First-principles data

crystal	system	method	remark	result
α-cristobalite SiO2(101) surface with 4.9 single silanol groups per nm²	band of the Si-O stretch of OH bonded to Si (mixed with the motion of the slab's own bonds; the higher in wavenumber of 2 such; one mode per cell) at the reacting site before the step O-Hf(C5H5)(NMe2)2* → O-HfH(C5H5)(NMe2)* + MeN=CH2 (earlier: HfCp(NMe2)3 binds at O-H and loses NMe2 as HNMe2), cell area 1.6 nm²	rev-vdW-DF2	not checked against measurements	infrared band strength per cell for out-of-plane polarisation 57 km/mol
otherwise hydrogen-saturated 2×1 silicon (001) surface	band of the twist of GeH2 bonded to two Si (mixed with the wag of GeH2 bonded to two Si; one mode per cell) at the reacting site before the step Cl* + H* → HCl(g) (with both atoms from the first of two neighbouring top atoms that aren't dimerised (SiH-Cl and GeH-H); each site atom also has an outer H), cell area 2.4 nm²	DFT (PBEsol)	not checked against measurements; rough, from few k-points	sum of the two in-plane components of the infrared intensity per cell 230 km/mol